| compound | space group | system | theory | remark | result |
|---|---|---|---|---|---|
| Sc2InN3 | Immm | - | DFT (PBEsol) | - | lowest zone-center optical phonon frequency (negative if imaginary) 135.3 1/cm; average electronic part of the relative permittivity 9.528; polarization-averaged long-wavelength refractive index 3.087 |
| hexagonal ordered Si0.5Sn0.5 | P63mc | - | GFN1-xTB (tight binding) | - | total-energy difference E − E_Cm 206.3 meV/atom |
| monoclinic calcium orthogermanate | P21/c | - | PBE+D3(BJ) | - | CBM effective mass 0.44 m_e |
| scheelite strontium tungstate | - | +1.2% strain applied along the [001] axis | PET-MAD-S 1.6 (machine-learned potential) | - | strain energy E_s 0.511 meV/atom; uniaxial stress (tension positive) 0.939 GPa |
| Zn3Sn2Te5 | C2/m | - | PET-MAD-S 1.6 (machine-learned potential) | - | average volume per atom 26.9 Å³/atom |
| tetragonal PtGeSSe | P4mm | - | revPBE | doubtful: it includes the strain energy of another functional's geometry | ΔH_f 0.04 eV/atom |
| monoclinic ordered Hf0.5Ti0.5Ge0.5Si1.5 | C2 | +2.4% isotropic strain within the (001) plane | DFT (PBEsol) | - | electronic density of states near the Fermi level (within about 0.2 eV) 0.347 states/eV per atom |
| MoTe2 | - | sheet | r2SCAN meta-GGA | - | ionization energy 5.06 eV |
| cubic Sr2FeH6 | Fm-3m | - | DFT (PBEsol) | without LO-TO splitting | highest Γ-point phonon frequency 1675 1/cm |
| ScVPt2 | Amm2 | - | MACE-MPA-0 (machine-learned potential) | - | ΔH_f -0.72 eV/atom |
| hcp rhenium | - | P = 10 GPa | DFT-LDA | - | electronic density of states near the Fermi level (within about 0.2 eV) 0.814 states/eV per atom; average band velocity magnitude at E_F 5.906 10⁵ m/s |
| orthorhombic Sr3La3Ga2O10 | Fmm2 | - | DFT (PBEsol) | - | ΔH_f -2.72 eV/atom |